Simulation summary

According to r²SCAN on HSE06 geometries, the F–Nb complex (F_O–Nb_Zr) in baddeleyite (zirconia) (charge +1, spin 1/2, on the O site with 3 Zr at a mean 2.09 Å, about C1 symmetry, nucleus: Zr with 7 O at 2.05 to 2.26 Å, 3.4 Å from the atom with the most spin) (remark: not checked against measurements) has a quadrupole interaction constant eQV_zz/h for zirconium-91 of -26.2 MHz.
According to DD-PBE0 on HSE06 geometries, the W–O complex (W_Hf–O_i) in ordered Hf0.5Zr0.5O2 in Pc, monoclinic (polar orthorhombic phase, Hf and Zr in alternate (001) planes, charge -1, spin 1/2, about C1 symmetry, nucleus: Zr with 7 O at 2.05 to 2.28 Å, 3.48 Å from the atom with the most spin) (remark: not checked against measurements) has a quadrupole interaction constant eQV_zz/h for zirconium-91 of -34.7 MHz.